DFT results

LaPtGe2 (#63), (001) slab, 4.4 Å slab by PBEsol -> calculated band-gap energy 0.00 eV
Ca2LaNi (#99) by HSEsol -> calculated band-gap energy 0.00 eV